First-principles data

We ran r2SCAN+rVV10 on HfZrPtSe6 (P3m1) (+1% biaxial strain in the (0001) plane, other dimensions held) (remark: without LO-TO splitting) and found that its highest optical phonon frequency at Γ is 261 1/cm. When MoTi2 (P4/mmm) is calculated with r²SCAN, the DOS near E_F (about ±0.2 eV) is 1.644 states/eV per atom, the direction-averaged Drude plasma frequency is 5.032 eV, the ħω_p,ab is 5.620 eV, the intraband plasma frequency ω_p (E ∥ c) is 3.575 eV, the (ρλ)_avg over directions is 6.511 10⁻¹⁶ Ω m² and the basal-plane ρλ is 5.155 10⁻¹⁶ Ω m². When TiF2Cl2 (P2/c) (at 4.5 gigapascals) is calculated with r2SCAN+D3(BJ), the volume per atom is 17 Å³ per atom. When Hg3MgS4 (C2/m) is calculated with r²SCAN (remark: without LO-TO splitting), the highest optical phonon frequency at Γ is 335 1/cm. When Al6AgCuTa4 (C2/m) is calculated with MACE-MPA-0 (machine-learned potential), the bulk elastic modulus is 169 GPa. When Ba2N2Br (C2/c) is calculated with r2SCAN+SOC, the DOS near E_F (about ±0.2 eV) is 0.453 states/eV per atom. When Mg2SiO4 (dimagnesium silicate) (Cmc2_1) (at 15 gigapascals) is calculated with PBE0, the theoretical smallest direct gap is 8.338 eV. Experimentally, Mg2SiO4 (forsterite, Pnma) at ambient pressure has an optical gap of 7.5 eV (single crystal, onset of absorption, possibly excitonic, band gap may be higher, optical transmission). When Al3MnTiZr2 (P6mm) is calculated with r²SCAN (remark: doubtful), the ρ is 4.920 g/cm³, the mean nearest-neighbor separation is 2.697 Å, the a-axis length is 5.250 Å, the c is 5.177 Å and the mean nearest-neighbour (NN) distance of zirconium for a coordination number of 15 is 3.119 Å.